First-principles data

Within DFT-PBEsol, the band of the C-C stretch of CH3 bonded to C (mixed with the rock of CH3 bonded to C; one mode per cell) at the reacting site before the step O-Ru(EtCp)* + N2H4 → O-Ru(NHNH2)* + EtCpH (earlier: Ru(EtCp)(dmpd) binds at O-H and loses dmpd as Hdmpd; dmpd = 2,4-dimethylpentadienyl) on α-cristobalite SiO2(101) with 4.9 single silanols per nm² (1.6 nm² cell) (remark: such values missed their lab check in r2SCAN+rVV10; another conformer than in r2SCAN+rVV10) is found to have a harmonic frequency ω of 963 cm^-1. Within rev-vdW-DF2, the band of the rock of CH3 bonded to N (mixed with the antisymmetric deformation of CH3 bonded to N; the highest in wavenumber of 3 such; 2 modes per cell) at the reacting site before the step N-Hf(NH2)(NMe2)2* + NH3 → N-Hf(NH2)2(NMe2)* + HNMe2 (earlier: Hf(NMe2)4 binds at N-H and loses NMe2 as HNMe2, then NH3 replaces the grafted group's NMe2 with NH2, releasing HNMe2) on β-Si3N4(0001) with 6.0 NH2 and 6.0 NH per nm² (1.5 nm² cell) (remark: such values missed their lab check in r2SCAN+rVV10) is found to have a mean harmonic wavenumber weighted by IR intensity of 1227 cm^-1. Within rev-vdW-DF2, the band of the bend of OH bonded to two Hf (mixed with the antisymmetric Hf-O stretch of O bonded to two Hf; the 4th highest in wavenumber of 5 such; one mode per cell) at the reacting site before the step O-HfCl3* + H2O → O-HfCl2(OH)* + HCl (earlier: HfCl4 binds at O-H and loses Cl as HCl) on amorphous HfO₂ surface model (OH coverage = 6.7 nm⁻²) (1.2 nm² cell) (remark: such values missed their lab check in r2SCAN+rVV10; one small patch, and a learned potential made the glass) is found to have a harmonic frequency ω of 800 cm^-1.